Relaxed structures from a DFT study of these cases:
- O on C's site with added H near the interface of SiO2 on the polar faces of 4H-SiC
- O on C's site near the interface of SiO2 on the polar faces of 4H-SiC

They can include metastable forms and reference structures, such as a clean host or a free molecule. Learned potentials proposed many of the starting structures, and made any amorphous part.

A periodic cell (C90H9O64Si120, charge +2, net moment 1 μB), relaxed in r2SCAN:
283
Lattice="11.0972 0 0 -0.4268 11.089 0 -0.8096 0.6209 25.9901" pbc="T T T"
C 4.063 4.646 0.489
C 4.935 1.646 0.632
C 3.181 7.639 0.608
C 10.861 0.12 0.742
C 7.97 1.051 0.708
C 1.892 2.394 0.739
C 0.967 5.299 0.691
C 6.173 6.873 0.682
C 8.29 9.038 0.685
C 2.327 10.574 0.738
C 10.017 3.055 0.761
C 7.034 3.898 0.755
C 9.203 6.064 0.771
C 0.199 8.302 0.783
C 5.311 9.828 0.765
Si 3.63 2.912 1.217
Si 2.766 5.879 1.157
Si 7.037 10.335 1.25
Si 6.594 2.184 1.327
Si 5.741 5.145 1.277
Si 7.857 7.35 1.342
Si 4.885 8.102 1.318
Si 1.912 8.84 1.329
Si 4.038 11.057 1.344
Si 1.466 0.672 1.36
Si 0.602 3.58 1.369
Si 8.74 4.319 1.367
Si -0.213 6.621 1.43
Si 9.99 9.517 1.363
Si 9.64 1.37 1.475
C 3.627 2.91 3.146
C 2.756 5.857 3.108
C 1.479 0.679 3.242
C 6.606 2.161 3.214
C 0.627 3.62 3.242
C 8.746 4.371 3.236
C 5.736 5.126 3.177
C 7.889 7.329 3.217
C 4.887 8.085 3.203
C 1.917 8.82 3.219
C 10.012 9.532 3.244
C 7.045 10.322 3.173
C 4.044 11.048 3.226
C 9.614 1.396 3.309
C -0.211 6.585 3.27
Si 6.178 0.441 3.844
Si 3.193 1.191 3.841
Si 5.317 3.402 3.82
Si 2.349 4.139 3.803
Si 7.445 5.606 3.839
Si 4.457 6.357 3.812
Si 1.511 7.091 3.843
Si 6.597 8.586 3.826
Si 0.221 1.905 3.904
Si 8.313 2.645 3.862
Si 10.454 4.855 3.873
Si 9.589 7.822 3.882
Si 3.616 9.325 3.859
Si 0.629 10.041 3.87
Si 8.734 10.763 3.885
C 6.181 0.432 5.739
C 3.193 1.187 5.746
C 8.323 2.65 5.736
C 5.325 3.398 5.719
C 2.353 4.142 5.715
C 10.459 4.864 5.749
C 7.452 5.609 5.73
C 4.461 6.362 5.718
C 1.504 7.088 5.737
C 6.597 8.578 5.725
C 0.216 1.908 5.779
C 9.594 7.818 5.761
C 3.617 9.325 5.76
C 0.63 10.041 5.766
C 8.731 10.766 5.768
Si 6.617 2.161 6.327
Si 5.738 5.128 6.346
Si 1.492 0.677 6.395
Si 9.595 1.408 6.367
Si 3.622 2.911 6.355
Si 0.652 3.64 6.367
Si 8.747 4.377 6.351
Si 2.772 5.857 6.375
Si -0.204 6.59 6.364
Si 7.873 7.339 6.356
Si 4.892 8.085 6.372
Si 1.915 8.811 6.388
Si 10.019 9.542 6.394
Si 7.021 10.289 6.387
Si 4.047 11.05 6.385
C 9.593 1.404 8.24
C 6.633 2.163 8.197
C 0.661 3.636 8.246
C 8.757 4.379 8.226
C 5.733 5.134 8.232
C -0.2 6.593 8.239
C 7.866 7.347 8.233
C 1.489 0.675 8.29
C 3.627 2.906 8.261
C 2.768 5.854 8.277
C 4.887 8.094 8.274
C 1.916 8.81 8.278
C 10.014 9.544 8.279
C 7.011 10.294 8.285
C 4.045 11.073 8.316
Si 4.95 1.73 8.81
Si 10.055 3.118 8.839
Si 7.024 3.899 8.805
Si 9.174 6.134 8.822
Si 7.894 0.93 8.882
Si 1.923 2.403 8.906
Si 4.043 4.623 8.913
Si 1.061 5.354 8.91
Si 6.166 6.856 8.889
Si 3.191 7.575 8.923
Si 0.201 8.308 8.904
Si 8.296 9.059 8.905
Si 5.301 9.818 8.941
Si 2.334 10.529 8.928
Si -0.66 11.273 8.904
O 5.159 2.026 10.504
C 10.063 3.097 10.701
C 7.031 3.912 10.655
C 9.164 6.14 10.671
C 7.862 0.94 10.793
C 1.925 2.383 10.811
C 4.043 4.581 10.831
C 1.052 5.336 10.822
C 6.153 6.854 10.787
C 3.183 7.553 10.834
C 0.165 8.279 10.796
C 8.268 9.061 10.8
C 2.26 10.458 10.814
C -0.687 11.273 10.797
C 5.257 9.847 10.864
Si 8.763 4.385 11.098
Si 1.447 0.653 11.424
Si 6.684 2.246 11.368
Si 5.775 5.109 11.393
Si -0.267 6.553 11.413
Si 7.874 7.31 11.4
Si 1.851 8.743 11.447
Si 9.993 9.54 11.409
Si 9.583 1.431 11.451
Si 3.552 2.901 11.549
Si 0.609 3.617 11.463
Si 2.76 5.827 11.475
Si 4.88 8.061 11.499
Si 6.997 10.301 11.458
Si 3.849 10.807 11.685
H 3.928 1.212 11.797
C 8.732 4.329 12.819
C 1.468 0.659 13.277
C 6.55 2.148 13.281
C 5.81 5.067 13.265
C -0.303 6.511 13.316
C 7.889 7.261 13.294
C 1.855 8.757 13.325
C 10.002 9.547 13.275
C 7.006 10.27 13.337
C 9.564 1.439 13.422
C 0.555 3.605 13.412
C 2.771 5.835 13.377
C 4.905 8.025 13.436
C 3.576 2.903 13.484
C 3.982 10.87 13.55
Si 7.624 5.425 13.803
Si 8.33 2.86 13.855
Si 10.179 4.768 13.866
Si 4.545 6.268 13.947
Si 1.398 7.038 13.934
Si 9.583 7.803 13.869
Si 0.603 10.023 13.911
Si 8.716 10.765 13.944
Si 6.149 0.399 13.974
Si 3.144 1.117 14.014
Si 0.208 1.855 14.008
Si 5.339 3.403 13.957
Si 6.651 8.511 13.987
Si 2.225 4.181 14.07
Si 3.526 9.134 14.128
C 8.679 4.371 15.145
H 1.245 7.092 15.382
O 9.526 7.943 15.495
O 6.091 0.515 15.578
O 2.92 1.052 15.636
O 5.534 3.589 15.581
O 4.779 6.113 15.569
O 6.982 8.565 15.613
O 0.665 10.204 15.551
O 8.726 10.518 15.572
O 0.395 1.639 15.664
O 1.96 4.45 15.677
O 3.277 8.842 15.716
H 8.643 4.389 16.232
Si 8.481 9.01 16.157
Si 1.502 0.537 16.258
Si 5.18 4.859 16.536
H 10.393 1.768 17.126
Si 2.383 5.067 17.132
Si 6.22 0.757 17.163
O 2.422 6.681 17.159
Si 3.046 8.178 17.194
O 7.452 1.782 17.341
O 3.867 4.485 17.398
O 6.264 5.24 17.661
O 8.76 8.971 17.719
O 4.883 1.462 17.76
O 4.518 8.137 17.838
O 6.042 10.384 17.834
O 1.215 11.482 17.849
O 10.016 1.525 17.982
O 2.05 9.06 18.113
O 1.483 4.503 18.346
Si 8.607 2.159 18.407
O 8.732 3.782 18.515
Si 5.569 9.052 18.644
O 8.96 6.492 18.707
Si 8.392 7.993 18.954
O 6.78 8.059 19.036
Si 1.465 10.306 18.97
Si 4.556 2.202 19.172
O 2.989 2.56 19.325
Si 5.883 5.027 19.268
O 5.478 3.477 19.449
Si 8.709 5.083 19.484
Si 1.872 3.655 19.687
H 4.831 5.931 19.721
O 0.043 10.031 19.667
O 8.148 1.466 19.796
O 4.868 9.546 19.998
O 7.233 5.232 20.137
O 0.519 2.961 20.247
O 2.505 10.649 20.185
O 4.983 1.141 20.306
O 9.03 8.602 20.297
O 9.809 4.872 20.644
Si 4.058 10.748 20.682
Si 10.072 9.711 20.831
O 2.421 4.636 20.889
Si 8.656 1.181 21.294
Si -0.53 3.605 21.314
O 9.242 11.004 21.338
O 1.062 6.715 21.744
O 9.492 2.497 21.758
O -0.234 9.052 22.087
O 7.34 0.936 22.228
Si 1.641 5.257 22.17
O 4.508 10.653 22.24
O 0.39 4.245 22.517
Si 0.205 7.66 22.738
Si 5.612 11.516 23.064
O 9.97 6.814 23.18
O 2.523 5.524 23.51
O 5.219 1.562 23.843
O 1.146 7.931 24.041
O 8.824 4.475 24.089
O 4.124 3.714 24.215
O 9.777 2.043 24.31
O 5.09 5.999 24.302
O 3.951 8.197 24.256
O 6.707 8.239 24.274
O 2.405 10.133 24.322
O 8.716 10.383 24.32
O 6.155 10.646 24.309
O 0.007 11.238 24.317
O 2.613 1.609 24.357
Si 9.592 5.885 24.425
Si 3.684 5.189 24.582
Si 4.073 2.217 24.732
Si 2.452 8.576 24.739
Si 5.333 7.524 24.796
Si 7.325 9.678 24.814
Si 1.507 11.333 24.878
Si 9.643 11.631 24.862
Si 8.8 3.127 25.02
O 7.448 2.146 25.31
O -0.102 5.715 25.279
O 8.58 6.786 25.349
H 0.999 3.027 25.633
H 6.254 4.504 25.65
H -0.628 8.875 25.677
H 4.468 10.458 25.662

A periodic cell (C90H9O64Si120, charge +2, net moment 1 μB), relaxed in r2SCAN:
283
Lattice="11.0972 0 0 -0.4268 11.089 0 -0.8096 0.6209 25.9901" pbc="T T T"
C 4.065 4.629 0.482
C 4.933 1.629 0.618
C 3.183 7.618 0.597
C 10.862 0.098 0.727
C 7.973 1.031 0.692
C 1.891 2.376 0.728
C 7.037 3.879 0.74
C 0.968 5.28 0.685
C 6.178 6.852 0.667
C 8.293 9.015 0.67
C 5.313 9.807 0.748
C 2.325 10.553 0.722
C 10.019 3.036 0.751
C 9.204 6.044 0.763
C 0.197 8.279 0.77
Si 2.767 5.86 1.15
Si 3.629 2.895 1.205
Si 7.04 10.313 1.233
Si 1.465 0.652 1.346
Si 6.597 2.165 1.308
Si 5.745 5.126 1.266
Si 7.859 7.329 1.333
Si 4.89 8.079 1.301
Si 1.908 8.817 1.312
Si 4.038 11.036 1.324
Si 0.602 3.561 1.362
Si 8.742 4.301 1.357
Si -0.214 6.599 1.426
Si 9.991 9.496 1.352
Si 9.643 1.349 1.461
C 3.627 2.892 3.13
C 2.757 5.837 3.102
C 1.477 0.659 3.228
C 6.611 2.142 3.194
C 0.626 3.601 3.237
C 8.749 4.355 3.225
C 5.74 5.105 3.164
C 7.892 7.308 3.211
C 4.893 8.057 3.182
C 1.91 8.795 3.199
C 10.013 9.511 3.236
C 7.051 10.298 3.153
C 4.044 11.022 3.203
C 9.619 1.374 3.294
C -0.211 6.563 3.268
Si 6.184 0.416 3.813
Si 3.191 1.17 3.816
Si 8.323 2.627 3.841
Si 5.318 3.382 3.8
Si 2.347 4.12 3.794
Si 7.447 5.584 3.835
Si 4.459 6.332 3.803
Si 1.51 7.069 3.838
Si 6.599 8.566 3.814
Si 3.614 9.287 3.821
Si 0.222 1.885 3.898
Si 10.453 4.835 3.875
Si 9.59 7.803 3.878
Si 0.631 10.021 3.86
Si 8.736 10.744 3.875
C 6.185 0.407 5.699
C 3.192 1.163 5.716
C 8.341 2.635 5.706
C 5.327 3.377 5.697
C 2.349 4.123 5.706
C 7.453 5.588 5.731
C 4.465 6.332 5.712
C 1.502 7.064 5.737
C 6.599 8.558 5.717
C 3.611 9.268 5.702
C 0.216 1.889 5.777
C 10.456 4.845 5.758
C 9.594 7.801 5.76
C 0.633 10.023 5.76
C 8.735 10.75 5.76
Si 6.638 2.143 6.27
Si 3.619 2.89 6.329
Si 5.74 5.1 6.346
Si 4.039 10.983 6.292
Si 1.496 0.662 6.388
Si 9.594 1.391 6.369
Si 0.653 3.62 6.374
Si 8.742 4.354 6.359
Si 2.774 5.834 6.375
Si -0.206 6.572 6.369
Si 7.873 7.321 6.356
Si 4.893 8.056 6.355
Si 1.918 8.789 6.376
Si 10.021 9.528 6.391
Si 7.023 10.275 6.374
C 6.658 2.148 8.111
C 3.631 2.877 8.238
C 8.74 4.353 8.248
C 5.734 5.104 8.243
C -0.205 6.58 8.248
C 7.866 7.333 8.235
C 4.026 10.963 8.15
C 1.492 0.669 8.29
C 9.586 1.391 8.253
C 0.665 3.619 8.263
C 2.774 5.827 8.284
C 4.892 8.062 8.262
C 1.917 8.795 8.278
C 10.016 9.537 8.278
C 7.013 10.287 8.278
Si 4.953 1.605 8.582
Si 6.995 3.841 8.818
Si 9.166 6.113 8.83
Si 7.869 0.933 8.89
Si 1.943 2.392 8.926
Si 10.053 3.104 8.853
Si 4.049 4.582 8.921
Si 1.062 5.343 8.916
Si 6.167 6.83 8.89
Si 3.196 7.558 8.918
Si 0.204 8.303 8.902
Si 8.297 9.051 8.903
Si 5.3 9.796 8.899
Si 2.354 10.529 8.893
Si -0.658 11.268 8.909
H 5.276 1.362 9.935
C 10.056 3.096 10.721
C 6.935 3.81 10.699
C 9.149 6.115 10.683
C 7.814 0.951 10.838
C 1.051 5.346 10.829
C 6.155 6.843 10.795
C 3.193 7.564 10.831
C 0.196 8.311 10.796
C 8.284 9.058 10.803
C 5.279 9.853 10.837
C 2.36 10.572 10.811
C -0.68 11.286 10.808
C 1.954 2.405 10.858
C 4.044 4.563 10.856
Si 8.722 4.345 11.122
Si 1.462 0.684 11.44
Si 5.761 5.104 11.424
Si -0.262 6.568 11.413
Si 7.875 7.307 11.406
Si 1.902 8.806 11.439
Si 10.006 9.551 11.415
Si 9.572 1.44 11.479
Si 0.607 3.631 11.483
Si 2.756 5.84 11.485
Si 4.887 8.078 11.489
Si 7.01 10.291 11.464
O 4.811 1.7 11.601
Si 6.634 2.196 11.603
Si 3.991 10.972 11.63
Si 3.547 2.951 11.685
C 8.72 4.335 12.848
C 1.475 0.687 13.296
C 5.807 5.086 13.306
C -0.294 6.545 13.311
C 7.893 7.279 13.3
C 1.872 8.809 13.313
C 10.009 9.567 13.282
C 0.554 3.637 13.432
C 2.77 5.867 13.39
C 4.908 8.063 13.429
C 7.011 10.288 13.351
C 9.577 1.46 13.454
C 6.633 2.191 13.492
C 4.003 10.962 13.501
C 3.546 2.96 13.594
Si 7.633 5.45 13.829
Si 10.187 4.809 13.868
Si 1.407 7.087 13.922
Si 9.586 7.825 13.875
Si 0.606 10.053 13.919
Si 6.171 0.417 14.045
Si 0.217 1.883 14.024
Si 8.371 2.896 13.955
Si 4.541 6.309 13.962
Si 6.655 8.53 13.992
Si 8.725 10.781 13.962
Si 3.142 1.153 14.051
Si 5.345 3.44 14.06
Si 2.206 4.229 14.126
Si 3.539 9.201 14.099
C 8.735 4.438 15.179
H 1.249 7.167 15.368
O 9.525 7.956 15.503
O 6.046 0.403 15.647
O 4.768 6.182 15.588
O 6.977 8.569 15.619
O 0.647 10.221 15.562
O 8.723 10.523 15.589
O 2.934 1.021 15.668
O 0.416 1.672 15.678
O 5.53 3.666 15.675
O 1.906 4.531 15.718
O 3.297 8.921 15.696
Si 8.473 9.013 16.169
Si 1.494 0.548 16.277
H 8.729 4.492 16.265
Si 5.157 4.955 16.592
H 10.407 1.825 17.142
Si 6.219 0.743 17.208
Si 2.348 5.153 17.162
O 2.395 6.767 17.156
Si 3.058 8.249 17.174
O 7.446 1.783 17.326
O 3.833 4.582 17.434
O 6.231 5.337 17.724
O 8.727 8.965 17.734
O 4.881 1.46 17.786
O 4.531 8.173 17.816
O 1.607 0.432 17.871
O 6.076 10.403 17.927
O 10.01 1.562 17.983
O 2.086 9.138 18.108
Si 8.591 2.174 18.403
O 1.46 4.579 18.382
O 8.69 3.796 18.523
O 8.928 6.495 18.722
Si 5.555 9.062 18.684
Si 8.366 7.996 18.977
Si 1.452 10.344 18.984
O 6.756 8.066 19.098
Si 4.545 2.221 19.183
O 2.978 2.596 19.297
Si 5.864 5.057 19.324
O 5.471 3.497 19.443
Si 8.687 5.089 19.504
Si 1.866 3.687 19.689
O 0.031 10.019 19.66
O 8.136 1.467 19.787
H 4.812 5.938 19.82
O 4.796 9.548 20.009
O 0.519 2.976 20.243
O 7.223 5.236 20.185
O 2.465 10.696 20.218
O 4.953 1.166 20.33
O 9.021 8.6 20.312
O 9.805 4.877 20.645
Si 4.024 10.771 20.701
Si 10.066 9.711 20.833
O 2.429 4.638 20.907
Si 8.651 1.183 21.285
Si -0.533 3.61 21.312
O 9.242 11.011 21.33
O 9.487 2.501 21.747
O 1.055 6.715 21.74
O -0.237 9.053 22.087
O 7.338 0.933 22.22
Si 1.636 5.26 22.178
O 4.497 10.663 22.25
O 0.384 4.247 22.519
Si 0.197 7.657 22.735
Si 5.616 11.516 23.065
O 9.964 6.807 23.175
O 2.513 5.534 23.518
O 5.235 1.566 23.848
O 1.137 7.922 24.038
O 8.829 4.459 24.079
O 4.095 3.7 24.194
O 3.95 8.173 24.244
O 2.616 1.583 24.339
O 9.785 2.026 24.296
O 5.091 5.976 24.29
O 6.705 8.222 24.255
O 2.41 10.112 24.311
O 8.718 10.363 24.304
O 6.16 10.633 24.3
O 0.009 11.216 24.3
Si 9.592 5.872 24.418
Si 3.679 5.177 24.577
Si 4.067 2.205 24.721
Si 2.453 8.555 24.729
Si 5.336 7.502 24.781
Si 7.327 9.658 24.799
Si 9.644 11.611 24.846
Si 1.508 11.31 24.863
Si 8.808 3.11 25.009
O 7.459 2.124 25.296
O -0.102 5.7 25.273
O 8.577 6.77 25.341
H 0.995 3.011 25.622
H 6.261 4.491 25.634
H 4.471 10.435 25.645
H -0.639 8.846 25.666

A periodic cell (C90H9O64Si120, charge +3), relaxed in r2SCAN:
283
Lattice="11.0972 0 0 -0.4268 11.089 0 -0.8096 0.6209 25.9901" pbc="T T T"
C 4.07 4.62 0.495
C 4.941 1.623 0.63
C 3.187 7.612 0.605
C 10.868 0.096 0.736
C 7.981 1.029 0.696
C 1.899 2.372 0.74
C 0.973 5.275 0.684
C 6.179 6.846 0.678
C 8.296 9.014 0.675
C 2.332 10.55 0.734
C 10.026 3.032 0.758
C 7.041 3.873 0.752
C 9.212 6.04 0.766
C 0.205 8.277 0.777
C 5.317 9.803 0.757
Si 3.636 2.89 1.22
Si 2.771 5.855 1.157
Si 7.041 10.312 1.24
Si 6.597 2.162 1.323
Si 5.746 5.121 1.277
Si 7.859 7.329 1.336
Si 4.89 8.076 1.31
Si 1.916 8.816 1.323
Si 4.042 11.034 1.338
Si 1.471 0.649 1.357
Si 0.607 3.559 1.37
Si 8.746 4.295 1.366
Si -0.209 6.6 1.43
Si 9.994 9.495 1.356
Si 9.648 1.349 1.472
C 3.635 2.882 3.15
C 2.761 5.827 3.113
C 1.486 0.655 3.241
C 6.615 2.134 3.211
C 0.636 3.597 3.247
C 8.753 4.345 3.237
C 5.743 5.095 3.179
C 7.897 7.301 3.213
C 4.895 8.054 3.195
C 1.921 8.791 3.214
C 10.02 9.506 3.239
C 7.055 10.295 3.164
C 4.051 11.019 3.221
C 9.623 1.372 3.307
C -0.204 6.558 3.27
Si 6.186 0.413 3.837
Si 3.2 1.165 3.841
Si 5.321 3.372 3.826
Si 2.358 4.11 3.816
Si 7.449 5.579 3.841
Si 4.462 6.327 3.812
Si 1.517 7.065 3.846
Si 6.603 8.561 3.819
Si 3.621 9.293 3.846
Si 0.228 1.882 3.906
Si 8.319 2.62 3.864
Si 10.459 4.831 3.879
Si 9.594 7.799 3.88
Si 0.636 10.018 3.868
Si 8.742 10.74 3.88
C 6.192 0.399 5.727
C 3.204 1.154 5.748
C 8.328 2.621 5.74
C 5.332 3.361 5.73
C 2.366 4.103 5.739
C 7.454 5.58 5.734
C 4.466 6.325 5.716
C 1.511 7.057 5.741
C 6.605 8.549 5.717
C 3.624 9.28 5.738
C 0.223 1.886 5.78
C 10.462 4.838 5.757
C 9.6 7.794 5.759
C 0.64 10.018 5.765
C 8.743 10.742 5.761
Si 6.625 2.122 6.334
Si 1.501 0.657 6.398
Si 9.606 1.382 6.371
Si 3.638 2.865 6.39
Si 0.657 3.614 6.38
Si 8.747 4.348 6.359
Si 5.741 5.092 6.355
Si 2.78 5.823 6.387
Si -0.199 6.565 6.369
Si 7.88 7.31 6.355
Si 4.901 8.045 6.361
Si 1.925 8.782 6.384
Si 10.03 9.519 6.393
Si 7.037 10.26 6.38
Si 4.058 10.997 6.356
C 9.606 1.383 8.243
C 6.637 2.114 8.209
C 8.743 4.351 8.236
C 5.726 5.094 8.243
C -0.202 6.577 8.244
C 7.868 7.321 8.229
C 1.497 0.67 8.291
C 3.657 2.838 8.334
C 0.661 3.622 8.26
C 2.773 5.82 8.29
C 4.899 8.043 8.256
C 1.924 8.79 8.276
C 10.024 9.529 8.275
C 7.032 10.264 8.273
C 4.06 10.986 8.252
Si 4.978 1.586 8.816
Si 7.005 3.849 8.812
Si 9.173 6.108 8.825
Si 7.919 0.895 8.898
Si 10.051 3.101 8.851
Si 1.059 5.341 8.922
Si 6.173 6.811 8.891
Si 3.201 7.55 8.922
Si 0.212 8.296 8.904
Si 8.313 9.03 8.903
Si 5.333 9.752 8.912
Si 2.349 10.521 8.898
Si -0.642 11.256 8.91
Si 1.919 2.397 8.953
Si 4.041 4.577 8.951
O 5.337 1.317 10.512
C 10.013 3.101 10.711
C 6.942 3.816 10.664
C 9.152 6.118 10.671
C 7.941 0.895 10.813
C 1.031 5.357 10.832
C 6.158 6.802 10.786
C 3.192 7.571 10.828
C 0.202 8.311 10.792
C 8.302 9.03 10.795
C 5.325 9.752 10.821
C 2.364 10.579 10.784
C -0.649 11.27 10.799
C 1.812 2.45 10.854
C 4.008 4.578 10.871
Si 8.699 4.359 11.102
Si 1.466 0.7 11.432
Si 6.7 2.129 11.398
Si 5.744 5.074 11.417
Si -0.273 6.579 11.419
Si 7.87 7.292 11.404
Si 1.904 8.823 11.431
Si 10.013 9.547 11.412
Si 9.614 1.42 11.471
Si 0.527 3.658 11.487
Si 2.73 5.866 11.499
Si 4.904 8.04 11.483
Si 7.038 10.262 11.452
Si 4.051 10.95 11.472
Si 3.335 3.046 11.749
H 4.02 1.76 11.78
C 8.697 4.353 12.823
C 1.462 0.704 13.28
C 6.535 2.176 13.306
C 5.781 5.091 13.279
C -0.312 6.553 13.316
C 7.878 7.277 13.294
C 1.864 8.833 13.295
C 10.002 9.572 13.274
C 7.009 10.287 13.331
C 9.562 1.464 13.439
C 0.51 3.658 13.434
C 2.74 5.895 13.401
C 4.903 8.067 13.414
C 4.017 11.025 13.374
C 3.465 3.026 13.659
Si 7.593 5.451 13.819
Si 8.312 2.891 13.873
Si 10.143 4.813 13.877
Si 1.387 7.121 13.931
Si 9.569 7.834 13.875
Si 0.595 10.072 13.91
Si 6.156 0.439 13.968
Si 3.133 1.179 14.012
Si 0.201 1.9 14.025
Si 5.297 3.443 13.999
Si 4.522 6.318 13.954
Si 6.644 8.539 13.989
Si 3.542 9.235 14.045
Si 8.712 10.788 13.953
Si 2.142 4.274 14.168
C 8.654 4.412 15.153
H 1.221 7.234 15.374
O 9.51 7.965 15.498
O 0.623 10.228 15.55
O 6.045 0.495 15.572
O 2.955 0.964 15.625
O 5.556 3.639 15.61
O 4.78 6.168 15.565
O 6.97 8.584 15.611
O 3.316 8.974 15.649
O 8.714 10.537 15.577
O 0.441 1.69 15.668
O 1.782 4.605 15.736
H 8.622 4.435 16.239
Si 8.466 9.031 16.167
Si 1.508 0.547 16.261
Si 5.154 4.914 16.545
O 2.438 6.797 17.12
Si 3.079 8.288 17.132
Si 6.213 0.78 17.155
H 10.422 1.851 17.15
Si 2.337 5.189 17.16
O 7.444 1.812 17.306
O 3.805 4.537 17.343
O 6.217 5.307 17.681
O 8.744 8.986 17.726
O 4.875 1.478 17.757
O 4.551 8.209 17.767
O 6.08 10.428 17.843
O 1.615 0.447 17.855
O 10.005 1.562 17.971
O 2.098 9.162 18.067
Si 8.589 2.183 18.391
O 1.485 4.649 18.417
O 8.697 3.805 18.516
Si 5.574 9.098 18.634
O 8.93 6.506 18.706
Si 8.375 8.009 18.963
Si 1.46 10.354 18.964
O 6.764 8.094 19.059
Si 4.533 2.235 19.158
O 2.965 2.61 19.275
Si 5.853 5.068 19.286
O 5.449 3.514 19.425
Si 8.68 5.102 19.492
O 0.041 10.021 19.644
Si 1.872 3.709 19.697
O 8.134 1.471 19.775
H 4.797 5.963 19.753
O 4.827 9.59 19.962
O 0.512 3.008 20.231
O 7.207 5.256 20.151
O 2.474 10.694 20.198
O 4.945 1.188 20.311
O 9.026 8.606 20.302
O 9.781 4.892 20.651
Si 4.034 10.786 20.673
Si 10.075 9.716 20.818
O 2.444 4.625 20.938
Si 8.655 1.187 21.271
Si -0.544 3.626 21.305
O 9.251 11.017 21.318
O 9.487 2.504 21.742
O 1.068 6.714 21.752
O -0.231 9.056 22.076
O 7.346 0.933 22.217
Si 1.635 5.255 22.192
O 4.504 10.667 22.225
O 0.369 4.256 22.522
Si 0.202 7.664 22.73
Si 5.62 11.509 23.05
O 9.969 6.815 23.18
O 2.502 5.522 23.544
O 5.239 1.549 23.856
O 1.137 7.933 24.042
O 8.831 4.459 24.09
O 4.113 3.694 24.209
O 9.785 2.02 24.303
O 5.093 5.971 24.304
O 3.956 8.171 24.253
O 6.715 8.21 24.272
O 2.426 10.115 24.326
O 8.725 10.357 24.314
O 6.162 10.62 24.287
O 0.016 11.21 24.313
O 2.618 1.587 24.355
Si 9.599 5.871 24.414
Si 3.682 5.169 24.584
Si 4.077 2.197 24.724
Si 2.456 8.554 24.729
Si 5.338 7.497 24.787
Si 7.33 9.655 24.797
Si 9.65 11.607 24.849
Si 1.516 11.309 24.87
Si 8.813 3.107 25.012
O 7.461 2.12 25.309
O -0.098 5.701 25.279
O 8.588 6.764 25.35
H 1.009 3.006 25.634
H 6.262 4.481 25.646
H -0.623 8.847 25.672
H 4.476 10.433 25.654
